Calculated properties

MnFeOF₄ (#15)
functional: r2SCAN+U
energy of formation: -2.48 eV/atom

Cs₂BaCdF₆ (#225), ISPIN = 1
functional: DFT (r2SCAN)
bulk modulus: 48 GPa

NaBeH₃ (#19)
functional: DFT (r2SCAN)
density: 1.15 g/cm³
energy above competing phases: -20 meV/atom
cohesive energy: 2.64 eV/atom

Tm₂Zr₃Pd₁₀Sn₅ (#166)
functional: DFT-PBE
remark: 4f moments left out
net moment: 0.00 μB/atom

MnF₃ (#62)
functional: r2SCAN+U
calculated least direct gap: 0.60 eV

(PF₃)(P₂O₂F₄) (#1)
functional: r2SCAN+D4
density: 2.25 g/cm³
energy above competing phases: 58 meV/atom

CaCrSiS₄ (#82)
functional: r2SCAN+rVV10
calculated least direct gap: 1.44 eV

LiPN₂ (#122)
functional: r2SCAN+rVV10
shear modulus: 107 GPa
Young's modulus: 259 GPa

Li₂Os₂B (#194)
functional: DFT (r2SCAN)
volume: 13.2 Å³/atom

VOF3 (I-4)
functional: r2SCAN+rVV10
net moment: 0.00 μB/atom

WSi2N4 (P-6m2)
functional: DFT (r2SCAN)
energy of formation: -1.10 eV/atom

CsNbCl₃ (#227)
functional: r2SCAN+rVV10
largest altermagnetic splitting: 0.35 eV
mean altermagnetic splitting: 0.047 eV
lead of the best altermagnetic order over the best other: 2.4 meV per magnetic atom